rev-vdW-DF2 predicts that C in place of one Ni atom 2.0 Å below the ferromagnetic Ni(111) surface (C relaxes off the site) has a z(C) − z(top atoms of clean surface) of -0.91 Å, a C off-centering distance of 1.77 Å, a C–Ni nearest-neighbour distance of 1.80 Å, a QTAIM charge of C of -0.59 e, a change in the slab's magnetic moment of -3.1 μB and a greatest distance moved by a host atom of 0.16 Å. rev-vdW-DF2 gives one carbon atom incorporated in MnP-type RhSi at the rhodium lattice site 3.3 Å below the (011) surface terminated by silicon (off-site relaxation of C, indices for a cell with b < a < c) (remark: a whole plane shifted sideways, so it may depend on the slab's size) a z(C) − z(top atoms of clean surface) of -3.53 Å, a C off-centering distance of 1.02 Å, a C–Si nearest-neighbour distance of 1.86 Å, a C–Rh nearest-neighbour distance of 2.22 Å, a QTAIM charge of C of -2.36 e and a greatest distance moved by a host atom of 1.17 Å. rev-vdW-DF2 gives a single C-for-Mo substitution in the uppermost atomic plane of Mo(111) (optimized geometry has C off its nominal site) a z(C) − z(top atoms of clean surface) of -0.47 Å, a C off-centering distance of 0.97 Å, a C–Mo nearest-neighbour distance of 2.10 Å, a QTAIM charge of C of -1.15 e and a greatest distance moved by a host atom of 0.18 Å. rev-vdW-DF2 gives the NiSi(010) slab with one C atom substituted at the Ni site 3.3 Å below its Ni/Si-terminated surface (off-site relaxation of C, indices for a cell with b < a < c) a z(C) − z(top atoms of clean surface) of -3.29 Å, a C off-centering distance of 0.95 Å, a C–Si nearest-neighbour distance of 1.90 Å, a C–Ni nearest-neighbour distance of 2.00 Å, a QTAIM charge of C of -2.32 e and a greatest distance moved by a host atom of 0.58 Å. rev-vdW-DF2 gives atomic C on the Si-terminated NbSi2(10-12) surface (1.0 C atoms/nm², most stable site) a z(C) − z(top atoms of clean surface) of -0.50 Å, a C–Si nearest-neighbour distance of 1.86 Å and a QTAIM charge of C of -2.23 e. rev-vdW-DF2 predicts that one C atom replacing one Si atom 0.4 Å under the Si-terminated (021) face of ZrSi$_{2}$ (axes c < a < b, C relaxes off the site) (remark: metastable, as the impurity lies lower away from the site) has a z(C) − z(top atoms of clean surface) of 0.07 Å, a C off-centering distance of 2.14 Å, a C–Si nearest-neighbour distance of 1.82 Å, a C–Zr nearest-neighbour distance of 2.16 Å, a QTAIM charge of C of -1.72 e and a greatest distance moved by a host atom of 0.18 Å. rev-vdW-DF2 gives subsurface interstitial C under the Ru(0001) surface (1.7 C atoms/nm², most stable site 2.15 to 4.3 Å deep) a z(C) − z(top atoms of clean surface) of -3.10 Å, a C–Ru nearest-neighbour distance of 2.00 Å and a QTAIM charge of C of -0.78 e. rev-vdW-DF2 gives a single C-for-Ir substitution in the uppermost atomic plane of Ir(100) (optimized geometry has C off its nominal site) (remark: the real surface reconstructs, unlike this one) a z(C) − z(top atoms of clean surface) of 0.35 Å, a C off-centering distance of 2.08 Å, a C–Ir nearest-neighbour distance of 1.98 Å, a QTAIM charge of C of -0.50 e and a greatest distance moved by a host atom of 0.20 Å. rev-vdW-DF2 predicts that C_Ir in IrSi(011) (Si-terminated, site depth 0.8 Å) (off-site relaxation of C, indices for a cell with b < a < c) has a z(C) − z(top atoms of clean surface) of -0.10 Å, a C off-centering distance of 1.59 Å, a C–Si nearest-neighbour distance of 1.84 Å, a C–Ir nearest-neighbour distance of 1.93 Å, a QTAIM charge of C of -1.46 e and a greatest distance moved by a host atom of 0.29 Å. rev-vdW-DF2 gives C_Mo in Mo$_{3}$Si(110) (Si-terminated, site depth 4.1 Å) (optimized geometry has C off its nominal site) a z(C) − z(top atoms of clean surface) of -3.92 Å, a C off-centering distance of 1.02 Å, a C–Si nearest-neighbour distance of 2.03 Å, a C–Mo nearest-neighbour distance of 2.20 Å, a QTAIM charge of C of -1.41 e and a greatest distance moved by a host atom of 0.60 Å. rev-vdW-DF2 gives one C atom replacing one Al atom 2.3 Å under the Al-terminated (001) face of theta-phase CuAl$_{2}$ (optimized geometry has C off its nominal site) (remark: a whole plane shifted sideways, so it may depend on the slab's size; metastable, as a structure with a displaced host atom lies lower) a z(C) − z(top atoms of clean surface) of -0.67 Å, a C off-centering distance of 1.91 Å, a C–Al nearest-neighbour distance of 1.97 Å, a C–Cu nearest-neighbour distance of 2.09 Å, a QTAIM charge of C of -2.49 e and a greatest distance moved by a host atom of 1.10 Å.